Simulation summary

| compound | symmetry | system | functional | remark | result |
|---|---|---|---|---|---|
| adsorbed CH₂CCCHCH₂CHC on Ir(111) | - | - | rev-vdW-DF2 | - | net adsorbate charge (Bader partitioning of the electron density) -0.69 e; ΔWF on adsorption, 1.03 nm² per adsorbate -1.06 eV; largest harmonic frequency of the adsorbed species 3032 cm-1 |
| alpha-Al₂O₃ | R3̄c, #167 | As-on-O substitution (AsO), energetically preferred configuration in each charge state | DD-r²SCAN | not checked against measurements | defect relaxation volume in charge state -1 at E_F = E_VBM 22.2 Å³; V_rel (q = -1, E_F = CBM) 14.2 Å³; gradient of formation energy against tensile biaxial strain, (001) plane, charge -1, p-type limit (E_F at VBM) -712 meV/%; strain derivative of the defect formation energy for uniaxial stress along [100] (tensile strain positive), charge state -1, E_F at the VBM, minimum over defect orientations -257 meV/%; formation energy change per unit tensile strain under [100] uniaxial stress, highest value over orientations, q = -1, E_F at the valence band maximum -240 meV/% |
| a-SiO₂ with a surface OH coverage of 4.1 per nm² | - | reaction O-H* + HfCp2Cl2 → O-Hf(C5H5)Cl2* + CpH (HfCp2Cl2 = dichlorobis(cyclopentadienyl)hafnium) at a full inhibitor layer of (dimethylamino)trimethylsilane (bound by SiMe3(NMe2) + H* → SiC3H9* + C2H7N; 2.8 per nm²), less one molecule per cell,, in-plane cell area 1.45 nm² | r²SCAN+rVV10 | not checked against measurements; one patch of a glass that a learned potential made; the slab has a lower form | transition-state energy referenced to the reactants at infinite separation 1.20 eV; reaction barrier from the adsorbed state 2.04 eV; ΔE_TS, inhibited minus uninhibited surface, each at its best site 1.12 eV; ΔE_r for forming the adsorbed products from the non-interacting reactants 0.09 eV; reaction energy between isolated reactants and isolated products 0.10 eV |
| amorphous In-Ga-Zn oxide (In:Ga:Zn = 2:3:1) | - | O atom (bonded to 2 In, 1 Ga and 1 Zn; 3.43 Å from the defect) at an O vacancy holding one H (charge -1; as H on metal; the missing O was bonded to 2 In and 1 Ga; nearest metals Ga at 1.8 Å, In at 2.2 Å, In at 2.2 Å, Ga at 3.4 Å and In at 3.5 Å) | HSE06 on r²SCAN geometries | such values missed their lab check; a learned potential made the glass; it may ionize in a larger cell; metals trap two of the electrons, and in HSE06 such forms are almost never as stable as charge +1; includes a lasting rearrangement of the glass | NQCC C_Q for ¹⁷O 2.64 MHz |
| a-InGaZnO₄ obtained at a quenching rate of 3 K ps⁻¹ | - | O atom (bonded to 2 Ga and 1 Zn; 2.76 Å from the defect) at an O vacancy (charge 0; the missing O was bonded to 1 Ga and 3 Zn; nearest metals Ga at 1.6 Å, Zn at 1.8 Å, Zn at 1.8 Å, Zn at 3.1 Å and Ga at 3.4 Å) | LAK on r²SCAN geometries | such values missed their lab check; a learned potential made the glass | NQCC C_Q for ¹⁷O 4.70 MHz |
| Hf–N bond breaking by acid (H₃O⁺) hydrolysis at an oxidized hafnium nitride surface in water (cluster model: Hf(OH)₃-NHHf(OH)₃) | - | 3 extra explicit H2O, [etchant] = 1 M, hydrolysis pathway | ωB97M-V/SMD//B3LYP-D4 | this method missed its lab check; includes the metal's uptake of water; the metal may hold too few waters; forms with a further bridge, which can be much lower, were left out | Gibbs free energy of the reactant complex relative to the separated reactants at 25 °C -178.2 kJ mol⁻¹; Gibbs free energy of the product complex relative to the separated reactants at 25 °C -241.9 kJ mol⁻¹ |
| reaction MoO2(acac)* → MoO(acac)* + O* on Mo(111) | - | acac: acetylacetonate | harmonic transition-state theory on rev-vdW-DF2 | this method missed its lab check on barriers | log10 of the forward rate coefficient in s⁻¹ at 200 °C 5.4; log10 of the forward rate coefficient in s⁻¹ at 300 °C 6.7; log10 of the forward rate coefficient in s⁻¹ at 400 °C 7.6; log10 of the site-normalized backward rate constant in s⁻¹ at unit coverages, 300 °C 5.6 |
| gaseous TeF6 | - | name: tellurium hexafluoride | binary-encounter-Bethe (BEB) theory on Hartree-Fock orbitals with an ωB97M-V threshold | not checked against measurements; its ionization threshold is unsure | Maxwellian electron-impact ionization rate coefficient at T_e = 2 eV 7e-18 m³/s; Maxwellian electron-impact ionization rate coefficient at T_e = 3 eV 1.6e-16 m³/s; Maxwellian electron-impact ionization rate coefficient at T_e = 5 eV 2.6e-15 m³/s; Maxwellian electron-impact ionization rate coefficient at T_e = 10 eV 2.7e-14 m³/s |
| Ni2NbAl | Fm-3m | r2SCAN structure | r²SCAN + SOC | the lattice has imaginary phonons at 295 K in one or more functionals | product of bulk resistivity and electron mean free path, ρ₀λ, for constant mean free path 12.6 ×10⁻¹⁶ Ω m² |
| gaseous Ga(C3H9OP)Cl3 (C3H9OP has SMILES CP(C)(C)=O) | - | from the crystal with space group Cc, 2 formula units per primitive cell | rev-vdW-DF2 | - | net dipole moment 10.49 D; lowest harmonic frequency 39 cm-1; mean distance between bonded gallium and chlorine atoms 2.172 angstrom; mean distance between bonded gallium and oxygen atoms 1.940 angstrom |
| GaF3(01-12) at its fivefold site | - | ligand transfer F* + AlCl(CH3)2 → CH3* + AlFCl(CH3), which hands CH3 to a top Ga atom (originally bonded to 5 F), 2.01 nm² cell | r²SCAN+rVV10 | - | length of the C–Ga bond formed in the reaction, in the product geometry 1.94 angstrom |
| amorphous SiBCN with 8% H (modelled as Si28B24N54C8H10) | - | reaction Si-C + H2 → Si-H + H-C of one molecule with one Si-C bond, at one 1.82 Å bond picked for a low transition state, with the attacked Si bonded to 3 N and 1 C, and the leaving C to 1 B and 2 Si at angles of 106° and 133° to the bond, with the molecule beside it, before it reacts | r²SCAN+rVV10 | the glass is a bond-switching model; other bonds change too | Bader charge on Si at the site of attack 3.04 e; Bader charge of the leaving carbon -2.58 e; q_Bader(attacking H of the molecule) -0.02 e; QTAIM charge of the transferred H atom 0.01 e |
| YSn₂ | Cmcm, #63 | at the r2SCAN equilibrium geometry, lattice constants ordered c < a < b | PBEsol | - | product of bulk resistivity and electron mean free path for current along a, with constant mean free path 17.2 ×10⁻¹⁶ Ω m²; b-axis ρ₀λ figure of merit in the constant-mean-free-path approximation 21.2 ×10⁻¹⁶ Ω m²; resistivity–mean free path product for transport along c, constant-λ approximation 12.1 ×10⁻¹⁶ Ω m²; ρ·λ (constant-MFP model, with ρ taken as 3/Tr σ) 16.0 ×10⁻¹⁶ Ω m² |
| slab model of the tetragonal ZrO₂ (110) surface (P42/nmc, free-standing, 6 cation layers) | - | hkl in the 3.6 × 3.6 × 5.2 Å cell setting, O → 2 Cl substitution at a coverage of 1 per 26 Å² on each surface | one-shot HSE06 on r²SCAN+rVV10 orbitals and geometries | this method missed its lab check; it may have no barrier to the lower form; only metastable; the k-mesh can miss a band edge | IP (bulk VBM, higher-vacuum-level side) 9.74 eV; IP (bulk VBM, lower-vacuum-level side) 9.72 eV |
| Si in place of one Co atom in the top plane of the ferromagnetic Co(0001) surface | - | - | r²SCAN+rVV10 on rescaled rev-vdW-DF2 geometries | the same calculation in rev-vdW-DF2 missed its lab check on pure metals | Si-on-Co substitutional formation energy E_form with chemical potentials from the elemental solids (Co ferromagnetic) -1.32 eV; segregation energy E_seg with respect to the same type of site at a depth of 4.0 Å (negative if this site is favoured) -0.54 eV |
| gas-phase reaction BiMe → Bi + Me | - | - | r²SCAN-D4//PBE0-D3(BJ) | not checked against measurements | bond dissociation enthalpy, ΔH_298 155.5 kJ mol⁻¹ |
| Ir₂Si | Pnma, #62 | DFT-r2SCAN optimised structure, b_0 < a_0 < c_0 | HSE06 + Boltzmann transport with a constant mean free path | the same calculation in r2SCAN missed its lab check; a component's sign depends on the scattering that is assumed | ordinary Hall coefficient R_0 at 295 K in a weak field parallel to a (negative for electron-like carriers) 2.50 ×10⁻¹⁰ m³/C; 295 K ordinary Hall coeff. (low field, B along b, − for electrons, + for holes) -1.08 ×10⁻¹⁰ m³/C; normal Hall coefficient at 295 K in a weak magnetic field parallel to c (negative for n-type conduction) -1.04 ×10⁻¹⁰ m³/C; direction-averaged ordinary low-field Hall coefficient R_H at 295 K (negative for electrons) 0.124 ×10⁻¹⁰ m³/C |
| the gas-phase ion-pair formation e⁻ + FeCp(SiH3)(CO) → Fe(SiH3)(CO)⁺ + Cp⁻ + e⁻ | - | - | B2GP-PLYP-D3(BJ)//ωB97X-D3(BJ) | not checked against measurements; spin-contaminated; a ground state's spin is unsure | thermochemical threshold E_th(0 K) 9.30 eV |
| HfF4(100) | - | reaction Hf* + 4 F* + 4 HCOOH(g) → Hf vacancy + Hf(HCOO)4(g) + 4 HF(g) at a top Hf atom (originally bonded to 6 F), 1.52 nm² cell | RPBE//r²SCAN+rVV10 | r2SCAN+rVV10 missed its lab check on which materials etch | net reaction energy per atom removed 2.51 eV |
| unsupported 8-cation-layer (101) slab cleaved from ferroelectric o-Hf₀.₅Zr₀.₅O₂ (Pca21) | - | polar axis c, Hf and Zr in alternate planes, at -1.5% biaxial strain, with 1 × (OH⁻ added on the positive face and H⁺ added on the negative face) per 36 Å² cell | r²SCAN+rVV10 | not checked against measurements | effective co-ordination number of cation layer 7, counting inwards from the face with positive bound polarisation charge 6.5; effective co-ordination number of cation layer 8, counting inwards from the face with positive bound polarisation charge 5.1 |
| GdScO₃ perovskite | - | (001) film, +1% epitaxial strain, P21/m phase, pseudocubic a ≤ b, monodomain, at constant strain and T = 0 K | PBEsol | not checked against measurements | effective out-of-plane k value over ±1 MV/cm 23.3; induced OOP polarization at a bias field of 1 MV/cm 1.97 μC/cm2; energy-storage density W at 1 MV/cm normal to the film 0.98 J/cm³ |
| gaseous VBr2⁺ | - | triplet, cation of: vanadium dibromide | ωB97X-D3(BJ) | - | center–ligand internuclear distance R(V–Br) 2.213 angstrom; Br–V–Br angle 118 deg |
| the reaction CH3CHCH* → CH3CCH* + H* on Mo/N-terminated β-Mo2N(001) | - | - | harmonic transition-state theory on RPBE//rev-vdW-DF2 | - | log10 of the forward rate coefficient in s⁻¹ at 200 °C 10.4; log10 of the forward rate coefficient in s⁻¹ at 300 °C 10.9; log10 of the forward rate coefficient in s⁻¹ at 400 °C 11.3; log10 of the site-normalized backward rate constant in s⁻¹ at unit coverages, 300 °C 8.8 |
| In-Ga-Zn oxide (amorphous, 5:1:3 metal atomic ratio) | - | O atom (bonded to 2 In, 1 Ga and 1 Zn; 2.79 Å from the defect) at an O vacancy (charge +2; the missing O was bonded to 2 In and 1 Zn; nearest metals Zn at 2.0 Å, In at 2.4 Å, In at 2.5 Å, In at 3.4 Å and In at 3.5 Å) | r2SCAN | such values missed their lab check; a learned potential made the glass | NQCC C_Q for ¹⁷O 3.76 MHz; η_Q 0.55 |